Computed values

When interstitial Pt in cubic Y2O3 (Ia-3) is calculated with r2SCAN with HSE06 band edges (remark: a lower state may be missing; such peaks were too low in GaN), the PL peak position for radiative electron capture by the +2 charge state is 1.36 eV.
When the point defect Au_Al in Al7InN8 (No. 8) (ordered-alloy cell, site 4b, N coordination number 4, mean interatomic distance to these N atoms 1.90 Å) is calculated with DD-RSH-CAM (remark: spin-orbit coupling matters here, and is left out; less sure for a partly filled d or f shell; a lower state may be missing), the transition level ε(+/0) measured from the VBM is 1.44 eV, the transition level ε(+/0) measured down from the CBM is 3.79 eV, the transition level ε(0/−) measured from the VBM is 2.16 eV and the transition level ε(0/−) measured down from the CBM is 3.07 eV.
We ran binary-encounter-Bethe (BEB) theory on Hartree-Fock orbitals with an ωB97M-V threshold on gaseous TeH(CF3) (name: hydrido(trifluoromethyl)tellurium) (remark: not checked against measurements) and found that its maximum total ionisation cross section by electron impact is 8.76 Å² and its electron energy at the peak of the ionisation cross section is 86 eV.
We ran HSE06 (partly with r2SCAN force constants) + T-matrix and Boltzmann transport on the point defect P_Ga in beta-Ga2O3 (No. 12) (Ga_tet site, +2 charge state, n_def = 1×10²⁰ cm⁻³, scattering by free carriers not included, isotropic average) (remark: the same calculation in r2SCAN missed its lab check on dopants that give free carriers; the defect's scattering is probably a little low) and found that its LTC at room temperature with the defect modelled solely by changes in interatomic force constants is 13.6 W m-1 K-1.
When the point defect Cl_i in Al3Ru2 (No. 139) (most stable position, Cl coordination: 2 Al + 4 Ru) is calculated with DFT (r2SCAN) (remark: rough, from a coarse k-mesh), the relaxation volume ΔV_rel is 21.6 Å³.
When the reaction Co(EtCp)2* + O* → Co(cyclo[C(CHCH3)CHCHCHCH])(EtCp)* + OH* on Co(0001) is calculated with harmonic transition-state theory on RPBE//rev-vdW-DF2 (remark: no saddle, and the path may rise further), the log10 of the site-normalized forward rate constant in s⁻¹ at unit coverages, 200 °C is 0.9, the log10 of the site-normalized forward rate constant in s⁻¹ at unit coverages, 300 °C is 3.0, the log10 of the site-normalized forward rate constant in s⁻¹ at unit coverages, 400 °C is 4.5 and the log10 of the reverse reaction rate per site in s⁻¹ at unit coverages and 300 °C is 13.1.
When RuCp2 adsorbed on hydroxylated anatase TiO2(001), with 4.7 terminal OH per nm² (coverage 0.78 × 10¹⁴ cm⁻², molecular state) is calculated with RPA@PBEsol//r2SCAN+rVV10 (remark: not checked against measurements; the real surface's reconstruction is left out), the adsorption energy (negative if bound) is -0.63 eV.
When the reaction NH3* → NH2* + H* on Mo(110) precovered with 2.7 CH2CHCH2 per nm² (1.12 nm² cell) is calculated with optB88-vdW//rev-vdW-DF2 (remark: not checked against measurements), the ΔE_rxn (species adsorbed separately) is -0.96 eV.
We ran HSE06 on r2SCAN+rVV10 geometries on (Al, Sc)-codoped Pbcn HfO2 with 3.12% Al and 3.12% Sc on the cation sublattice and 1.56% compensating vacancies on the O sublattice (zero external stress, random alloy modelled by one Hf30AlScO63 SQS) (remark: not checked against measurements) and found that its calculated bandgap energy (counting any defect levels) is 5.5 eV.
We ran transition-state theory on r2SCAN+rVV10 on the reaction Ru(tmm)(CO)3 → Ru(tmm)(CO)2* + CO* (Ru(tmm)(CO)3 = tricarbonyl(trimethylenemethane)ruthenium) at a full inhibitor layer of methanesulfonic acid (bound by MeSO3H → CH3SO3* + ½ H2; 5.4 per nm²) on bare Cu(111) slab (lateral cell area 1.48 nm², under 10 Pa of gas) (remark: not checked against measurements; a higher saddle may lie on the way; a surface atom is drawn up, over an unknown barrier; an unconfirmed saddle; the inhibitors move aside, over an unknown barrier; the reference layer relaxed to a lower form; with estimated vibrations) and found that its log₁₀ of the Arrhenius prefactor for the surface reaction starting from the adsorbed state, in s⁻¹, at 250 °C is 13.0 and its log10 of the rate constant from the adsorbed state in s⁻¹ at 250 °C is -6.6.
When the loss of one I atom from adsorbed Hf(NH2)I2 to the Hf/N-terminated HfN(100) surface, leaving Hf(NH2)I* and I* is calculated with harmonic transition-state theory on rev-vdW-DF2 (remark: this method missed its lab check on barriers), the 200 °C forward rate constant, log10(k/s⁻¹) is 11.4, the 300 °C forward rate constant, log10(k/s⁻¹) is 11.5 and the 400 °C forward rate constant, log10(k/s⁻¹) is 11.7.
We ran DFT (r2SCAN) on the Σ21 (4-21)[11-2] symmetric tilt grain boundary in rock-salt ZrN (remark: not checked against measurements) and found that its interfacial energy of the grain boundary is 2.143 J m-2 and its GB excess volume per unit area is 0.64 Å.
When polar orthorhombic (Pca21) Hf0.5Zr0.5O2 with N on 3.12% of the anion sites and compensating vacancies on 1.56% of the O sites (stress-free, one quasi-random Hf16Zr16O61N2 cell, uniform polarization reversal with oxygen crossing the cation planes, through Pbcm) is calculated with DFT (r2SCAN) (remark: the same calculation in r2SCAN+rVV10 missed its lab check; real films switch at far lower fields), the forward-switching intrinsic Ec, from the steepest gradient of the energy–polarization path is 18.6 MV/cm and the intrinsic switching field from the maximum slope of the energy path, backward is 17.7 MV/cm.
We ran DFT (r2SCAN) on polar orthorhombic (Pca21) HfO2 with Al on 6.25% of the cation sites and F on 3.12% of the anion sites (stress-free, one quasi-random Hf30Al2O62F2 cell, uniform polarization reversal through the tetragonal structure) (remark: not checked against measurements; the tetragonal structure is distorted) and found that its barrier height for polarization switching is 68.2 meV per formula unit, its energy difference between the reversed and initial states at fixed dopant positions is 25.4 meV per formula unit and its Ps along c (ΔP/2) is 44.6 μC/cm².
We ran ωB97M-V//ωB97X-D3(BJ) on the gas-phase dissociative electron attachment e⁻ + SiMe(NH2)3 → Si(NH2)3⁻ + CH3 (remark: not checked against measurements) and found that its 0 K thermochemical limit for the reaction is 3.28 eV.
We ran hybrid DFT (HSE06) on nitrogen substituting for oxygen in amorphous indium gallium zinc oxide (In:Ga:Zn = 3:1:2) (in place of an O atom that had three In nearest neighbors at 2.07, 2.13 and 2.15 Å) (remark: a learned potential made the glass; not checked against measurements, and a related check on crystals missed; a single hole may be bound too weakly; one site in one model; includes a lasting rearrangement of the glass) and found that its transition level ε(+/0) measured down from the CBM is 0.56 eV and its transition level ε(+/0) measured from the VBM is 1.76 eV.